DFT (r2SCAN) run on Pt2MgY2 [P4/mbm, No. 127] finished: Fermi-level density of states = 0.63 per eV per atom
DFT (r2SCAN) run on Zn3Ni4 [R-3, No. 148] finished: Fermi-level density of states = 0.61 per eV per atom
r2SCAN+rVV10 run on Ca6IrTe2 [P-62m] finished: Fermi-level density of states = 0.27 per eV per atom
DFT (r2SCAN) run on Pd3SrGe2 [Imma, No. 74] finished: Fermi-level density of states = 0.41 per eV per atom
DFT (r2SCAN) run on Sn4CuIr [I4_1/amd, No. 141] finished: Fermi-level density of states = 0.29 per eV per atom
DFT (r2SCAN) run on NbZr5 [Cmmm, No. 65] finished: Fermi-level density of states = 1.53 per eV per atom
DFT (r2SCAN) run on HfCeLi2Se4 [P2/m, No. 10] finished: Fermi-level density of states = 0.39 per eV per atom
DFT (r2SCAN) run on In2Ni9Ti [P4/mmm, No. 123] finished: Fermi-level density of states = 0.79 per eV per atom
DFT (r2SCAN) run on Ga2Y5Sb [I4/mcm, No. 140] finished: Fermi-level density of states = 0.74 per eV per atom
DFT (r2SCAN) run on Al3FeTi3Ge2 [P-62m, No. 189] finished: Fermi-level density of states = 0.47 per eV per atom
DFT (r2SCAN) run on SrFeRhGe2 [I-4m2] finished: Fermi-level density of states = 0.39 per eV per atom
DFT (r2SCAN) run on TaTi3N [C2/m, No. 12] finished: Fermi-level density of states = 0.62 per eV per atom
DFT (r2SCAN) run on Al3AgPt4La2 [P-4m2, No. 115] finished: Fermi-level density of states = 0.54 per eV per atom
DFT (r2SCAN) run on Sc2Cu3 [Cmce] finished: Fermi-level density of states = 0.90 per eV per atom
DFT (r2SCAN) run on Sr2Ga3Si [P-6m2] finished: Fermi-level density of states = 0.36 per eV per atom
DFT (r2SCAN) run on Y3P2S [P-3m1, No. 164] finished: Fermi-level density of states = 0.22 per eV per atom
r2SCAN+rVV10 run on Bi3SnLa8Te4 [R-3m, No. 166] finished: Fermi-level density of states = 0.43 per eV per atom
DFT (r2SCAN) run on Ga3RuY2 [R-3m, No. 166] finished: Fermi-level density of states = 0.60 per eV per atom
DFT (r2SCAN) run on Mn3Ni [Fm-3m] finished: Fermi-level density of states = 0.69 per eV per atom
r2SCAN+U run on Mn4LaSr3O10 [Pm, No. 6] finished: Fermi-level density of states = 0.076 per eV per atom
DFT (r2SCAN) run on Mg2Co [Fddd] finished: Fermi-level density of states = 0.30 per eV per atom
r2SCAN+U run on IrFeMg2O6 [R3, No. 146] finished: Fermi-level density of states = 0.081 per eV per atom
DFT (r2SCAN) run on RuSc2Ge [P4/mmm, No. 123] finished: Fermi-level density of states = 0.31 per eV per atom
DFT (r2SCAN) run on RhNi4Ti [F-43m, No. 216] finished: Fermi-level density of states = 0.89 per eV per atom
DFT (r2SCAN) run on LaRh3 [P63/mmc] finished: Fermi-level density of states = 0.86 per eV per atom
DFT (r2SCAN) run on Rh4Ni5 [I4/mmm, No. 139] finished: Fermi-level density of states = 0.90 per eV per atom
r2SCAN+rVV10 run on Sn3ZnSb4 [R3m, No. 160] finished: Fermi-level density of states = 0.17 per eV per atom
DFT (r2SCAN) run on ZnZr2Mg [P4mm, No. 99] finished: Fermi-level density of states = 0.70 per eV per atom
DFT (r2SCAN) run on Au2Pt7La3 [R-3m, No. 166] finished: Fermi-level density of states = 0.56 per eV per atom
DFT (r2SCAN) run on V6CN3 [R3] finished: Fermi-level density of states = 0.43 per eV per atom
r2SCAN+rVV10 run on BiGaBa2Sb [Pmmn, No. 59] finished: Fermi-level density of states = 0.43 per eV per atom
DFT (r2SCAN) run on MnRh6Pd [P4/mmm] finished: Fermi-level density of states = 1.45 per eV per atom